DFT results

Formula  Symmetry  System  Functional  Remark  Result
V<sub>5</sub>Se<sub>2</sub>  I4/mmm, no. 139  -  HSE12  -  average DOS within approximately ±0.2 eV of the Fermi level 0.561 states/eV per atom
Sr3Zn4Si2  C2/m  at 6 GPa  PBEsol+D3(BJ)  -  average DOS within approximately ±0.2 eV of the Fermi level 0.413 states/eV per atom
AuNiPd<sub>2</sub>  P3m1, no. 156  -  PBEsol  -  average DOS within approximately ±0.2 eV of the Fermi level 1.374 states/eV per atom; average band velocity magnitude at E<sub>F</sub> 2.357 10⁵ m/s; degree of spin polarisation around E<sub>F</sub> -62.89 %; largest local spin magnetic moment μ<sub>spin</sub> 0.761 μB
Pd<sub>3</sub>S  Cmcm, no. 63  uniaxial strain ε = -3% along [100]  r2SCAN+SOC  -  average DOS within approximately ±0.2 eV of the Fermi level 0.336 states/eV per atom
Ga<sub>5</sub>N<sub>2</sub>PAs<sub>2</sub>  R3m, no. 160  -2.4% isotropic strain within the (0001) plane  PBEsol  -  average DOS within approximately ±0.2 eV of the Fermi level 0.052 states/eV per atom; strain energy E<sub>s</sub> 12.45 meV/atom; average in-plane stress (tensile positive) -4.953 GPa
GePbC  I4<sub>1</sub>md, no. 109  -  r2SCAN+SOC  -  average DOS within approximately ±0.2 eV of the Fermi level 0.469 states/eV per atom
NiPtBi<sub>3</sub>  P2<sub>1</sub>/m, no. 11  uniaxial strain ε = +0.75% along [001]  HSE12s  -  average DOS within approximately ±0.2 eV of the Fermi level 0.416 states/eV per atom
Gd<sub>2</sub>NiZn<sub>3</sub>  Pmm2, no. 25  -  r2SCAN  -  average DOS within approximately ±0.2 eV of the Fermi level 0.685 states/eV per atom; degree of spin polarisation around E<sub>F</sub> 12.71 %; largest local spin magnetic moment μ<sub>spin</sub> 6.916 μB
Hg<sub>5</sub>Sn<sub>3</sub>  P4/mmm, no. 123  -  PBEsol  doubtful  average DOS within approximately ±0.2 eV of the Fermi level 0.396 states/eV per atom
Mn<sub>3</sub>Co<sub>4</sub>Al  Cmmm, no. 65  +0.75% isotropic strain within the (001) plane  r2SCAN  -  average DOS within approximately ±0.2 eV of the Fermi level 0.583 states/eV per atom; degree of spin polarisation around E<sub>F</sub> 72.39 %; largest local spin magnetic moment μ<sub>spin</sub> 2.979 μB
WRu2Al6  Fmmm  -  MS0  -  average DOS within approximately ±0.2 eV of the Fermi level 0.690 states/eV per atom
ordered PBr<sub>1.5</sub>I<sub>1.5</sub>  P-6, no. 174  at 3 gigapascals  r2SCAN+D3(BJ)  -  average DOS within approximately ±0.2 eV of the Fermi level 0.910 states/eV per atom
LaGd<sub>5</sub>IrSe<sub>2</sub>  Amm2, no. 38  -  BEEF-vdW  -  average DOS within approximately ±0.2 eV of the Fermi level 1.211 states/eV per atom; degree of spin polarisation around E<sub>F</sub> -33.02 %; largest local spin magnetic moment μ<sub>spin</sub> 6.884 μB
Zr<sub>2</sub>Au<sub>2</sub>C  R-3m, no. 166  -  vdW-DF3-opt2  -  average DOS within approximately ±0.2 eV of the Fermi level 0.454 states/eV per atom
Pb<sub>2</sub>Cd<sub>3</sub>SeTe<sub>4</sub>  I4mm, no. 107  at 6 gigapascals  HSE06  -  average DOS within approximately ±0.2 eV of the Fermi level 0.119 states/eV per atom
Sc<sub>2</sub>SbSe  R-3m, no. 166  constrained to the Sc<sub>2</sub>SbTe lattice  WC  -  average DOS within approximately ±0.2 eV of the Fermi level 0.585 states/eV per atom; average band velocity magnitude at E<sub>F</sub> 4.246 10⁵ m/s